Calculated properties

Ni2SnTa2 in Cmmm by r2SCAN → wavenumber of the lowest-lying optical phonon at the Brillouin zone centre (negative if imaginary) 76.75 1/cm